Compound; Symmetry; Case; Method; Remark; Result
Ge2 Ni3 Pd3 Si1; P-62m, no. 189; -; MACE-MPA-0 (machine-learned potential); without LO-TO splitting; highest zone-center phonon 361 cm⁻¹
As2 Bi6 La3 Sb1; C2/m, no. 12; -1% biaxial strain in the (010) plane; HISS+SOC; -; density of states within about 0.4 eV of the Fermi level 0.492 states/eV per atom
ordered HgS0.5Se0.5; P63mc, no. 186; -; GGA-PBEsol; -; lowest optical phonon at the zone centre (negative if imaginary) 18.22 cm⁻¹
Re1 Se1 Te1; Pm, no. 6; -; r²SCAN+D3(BJ); -; volume 23 Å³ per atom
RbLiSnCl6 (rubidium lithium tin chloride); P312, no. 149; -1.6% biaxial strain in the (0001) plane; DD-r²SCANH; -; calculated band gap 6.7 eV
ordered Ga0.2Al0.8N; I4/m, no. 87; at 16 GPa; GGA-PBEsol; -; "lowest optical phonon at the zone centre (negative if imaginary) 261.8 cm⁻¹; lattice thermal conductivity across the c axis at 300 K 47.06 W/(m K)"
Bi2 Ca1 O1 S3; Cm, no. 8; -; GGA-PBEsol; -; formation energy -1.1 eV per atom
ordered In0.5Ga0.5N; R-3m, no. 166; +1.6% biaxial strain in the (10-10) plane; GGA-PBEsol; without LO-TO splitting; highest zone-center phonon 551 cm⁻¹
Sc-Ag-Cu-Al compound ScAgCuAl; F-43m, no. 216; -; r²SCAN; -; "lattice constant a 6.375 Å; density 6.240 g/cm³; mean distance to the nearest neighbour 2.760 Å"
HfPb2GeO8; Cmm2; on the lattice of HfSn2GeO8; r²SCAN; without LO-TO splitting; highest zone-center phonon 840 cm⁻¹
NbWTe4 (niobium tungsten telluride); Cm, no. 8; -; LDA; -; formation energy -0.2 eV per atom
Pb4SnSe2Te3; R3m; -; GFN1-xTB (tight binding); -; "elastic constant C44 113.4 GPa; Poisson's ratio (Hill average) 0.281; longitudinal speed of sound in a polycrystal 4.296 km/s; transverse speed of sound in a polycrystal 2.371 km/s; elastic Debye temperature 260.8 K"
Ti-Mo-Co compound Ti5MoCo4; P4/mmm, no. 123; -; r²SCAN; -; formation energy -0.2 eV per atom
CaPtGe; P63/mmc; -; GGA-PBEsol; without LO-TO splitting; highest zone-center phonon 226 cm⁻¹
HfZrNbN3 (hafnium zirconium niobium nitride); P63mc, no. 186; -; PET-OMat-S (machine-learned potential); -; "elastic constant C44 116.3 GPa; Poisson's ratio (Hill average) 0.269; longitudinal speed of sound in a polycrystal 6.839 km/s; transverse speed of sound in a polycrystal 3.846 km/s; elastic Debye temperature 563.8 K"
HfNbPtS6 (hafnium niobium platinum sulfide); P3m1, no. 156; on the lattice of HfTiPtS6; r²SCAN+rVV10; without LO-TO splitting; highest zone-center phonon 375 cm⁻¹